Simulation summary

Compound & Symmetry & Method & Surface energy [J m⁻²] \\
\hline
As16S17(11-1) surface & P2 & r²SCAN+rVV10 & 0.14 \\